Computed values

Crystal	Symmetry	Case	Method	QP band gap Eg (G0W0/HSE06, with SOC) [eV]	CBM spin splitting (G0W0+SOC, HSE06 starting point) [eV]	Energy of the lowest unoccupied d state above the CBM (G0W0 on HSE06, with SOC) [eV]
Cu2ZnMn(AsO4)2	C2/m	start: HSE06	spin-polarised G₀W₀@HSE06 (with r2SCAN+U's spin-orbit coupling added)	1.99	0.00	3.45
FeAl2VO6	R3	start: HSE06	spin-polarised G₀W₀@HSE06 (with r2SCAN+U's spin-orbit coupling added)	2.72	1.89	0.00
Ni6MnFe2Si3O16	R3m	start: HSE06	spin-polarised G₀W₀@HSE06 (with PBEsol+U's spin-orbit coupling added)	3.32	0.81	0.00
LiCuO2	Fd-3m	start: HSE06	spin-polarised G₀W₀@HSE06 (with r2SCAN+U's spin-orbit coupling added)	2.67	4.13	0.00
α-iron trifluoride	-	start: HSE06	spin-polarised G₀W₀@HSE06 (with PBEsol+U's spin-orbit coupling added)	7.96	0.00	0.00
MgFeHfVO6	R3	start: HSE06	spin-polarised G₀W₀@HSE06 (with r2SCAN+U's spin-orbit coupling added)	2.79	1.79	0.00
MgGe2VO6	R-3	start: HSE06	spin-polarised G₀W₀@HSE06 (with r2SCAN+U's spin-orbit coupling added)	3.25	0.00	1.90
NaFeCr4S8	Cm	start: HSE06	spin-polarised G₀W₀@HSE06 (with r2SCAN+U's spin-orbit coupling added)	1.34	1.41	0.00